Computed values

- HfN (P63/mmc): r2SCAN meta-GGA lattice constant a 3.170 Å, lattice constant c 10.69 Å, density 13.75 g/cm³, mean distance to the nearest neighbour 2.244 Å, shortest distance between two atoms 2.222 Å [experimental value: HfN (Fm-3m): density 13.7 g/cm³]
- Mg2Pb3S5 (C2/m), Na substituting for Mg, 1 in 6: r2SCAN meta-GGA lattice constant a 6.904 Å, lattice constant b 3.981 Å, lattice constant c 16.94 Å, mean distance from the doped site to its 6 nearest neighbours 2.864 Å, change in volume per atom 0.517 %